Calculated properties

formula & symmetry & system & functional & remark & surface energy [J/m²] \\
\hline
tetragonal thallium monoselenide (TlSe) & I4/mcm, tetragonal & (1 0 1) face, 10.3 Å thick film & GGA-PBE & doubtful: it includes the strain energy of another functional's geometry & 0.3 \\